{"formula": "MgO:Be (rock salt, 4 Be_Mg in 16 f.u.)", "case": "one quasi-random cell, (001) film clamped to the lattice of NbN, space group P1, pseudocubic axes a ≤ b", "xc": "r2SCAN+rVV10", "remark": "not checked against measurements; the rock-salt cell is far from its ideal form; includes local shifts around the defects", "mean Mg polar displacement along the a axis [Å]": 0.108, "average b-axis polar displacement of magnesium atoms [Å]": 0.066, "mean Mg polar displacement ⟨uc⟩ [Å]": 0.008, "polarization P from ionic displacements and formal charges [μC/cm²]": 27.6}
{"formula": "MgO:Be (rock salt, 4 Be_Mg in 16 f.u.)", "case": "one quasi-random cell, (111) film clamped to the lattice of VN, space group P1, pseudocubic axes a ≤ b ≤ c", "xc": "DFT-LDA", "remark": "not checked against measurements; for one orientation of the dopants; includes local shifts around the defects", "mean Mg polar displacement along the a axis [Å]": 0.028, "average b-axis polar displacement of magnesium atoms [Å]": 0.038, "mean Mg polar displacement ⟨uc⟩ [Å]": 0.016, "polarization P from ionic displacements and formal charges [μC/cm²]": 35.3}
{"formula": "rock-salt MgO with 4 Be for Mg in 16 formula units", "case": "one quasi-random cell, (001) film clamped to the lattice of TiN, space group P1, pseudocubic axes a ≤ b", "xc": "DFT (PBEsol)", "remark": "not checked against measurements; includes local shifts around the defects", "mean Mg polar displacement along the a axis [Å]": 0.050, "average b-axis polar displacement of magnesium atoms [Å]": 0.055, "mean Mg polar displacement ⟨uc⟩ [Å]": 0.070, "polarization P from ionic displacements and formal charges [μC/cm²]": 51.2}
{"formula": "(111)-stacked superlattice of MgO and BeO, both in the sodium chloride structure", "case": "2/1 cation-plane stacking, zero stress, P1 symmetry, pseudocubic a ≤ b ≤ c", "xc": "DFT (PBEsol)", "remark": "not checked against measurements; the rock-salt cell is probably only metastable; the rock-salt cell is far from its ideal form; functionals give different space groups", "mean Mg polar displacement along the a axis [Å]": 0.098, "average b-axis polar displacement of magnesium atoms [Å]": 0.094, "mean Mg polar displacement ⟨uc⟩ [Å]": 0.151, "polarization P from ionic displacements and formal charges [μC/cm²]": 45.9}
{"formula": "rock-salt MgO with 4 Be for Mg in 16 formula units", "case": "one quasi-random cell, (111) film at -2% biaxial strain, space group P1, pseudocubic axes a ≤ b ≤ c", "xc": "DFT (PBEsol)", "remark": "not checked against measurements; for one orientation of the dopants; includes local shifts around the defects", "mean Mg polar displacement along the a axis [Å]": 0.030, "average b-axis polar displacement of magnesium atoms [Å]": 0.041, "mean Mg polar displacement ⟨uc⟩ [Å]": 0.016, "polarization P from ionic displacements and formal charges [μC/cm²]": 35.9}
{"formula": "MgO:Be (rock salt, 1 Be_Mg in 16 f.u.)", "case": "(001) film clamped to the lattice of VN, space group Cm, pseudocubic axes a ≤ b", "xc": "r2SCAN+rVV10", "remark": "not checked against measurements; includes local shifts around the defects", "mean Mg polar displacement along the a axis [Å]": 0.012, "average b-axis polar displacement of magnesium atoms [Å]": 0.012, "mean Mg polar displacement ⟨uc⟩ [Å]": 0.020, "polarization P from ionic displacements and formal charges [μC/cm²]": 10.1}
{"formula": "MgO:Be (rock salt, 3 Be_Mg in 16 f.u.)", "case": "minimum-energy configuration among those sampled, fully optimized, Cm symmetry, a ≤ b ≤ c in pseudocubic notation", "xc": "r2SCAN+rVV10", "remark": "not checked against measurements; includes local shifts around the defects", "mean Mg polar displacement along the a axis [Å]": 0.024, "average b-axis polar displacement of magnesium atoms [Å]": 0.057, "mean Mg polar displacement ⟨uc⟩ [Å]": 0.057, "polarization P from ionic displacements and formal charges [μC/cm²]": 32.0}
{"formula": "MgO:Be (rock salt, 2 Be_Mg in 16 f.u.)", "case": "one special quasirandom structure, (111) film biaxially strained by +1%, space group P1, pseudocubic a ≤ b ≤ c", "xc": "r2SCAN+rVV10", "remark": "not checked against measurements; includes local shifts around the defects", "mean Mg polar displacement along the a axis [Å]": 0.027, "average b-axis polar displacement of magnesium atoms [Å]": 0.028, "mean Mg polar displacement ⟨uc⟩ [Å]": 0.014, "polarization P from ionic displacements and formal charges [μC/cm²]": 20.4}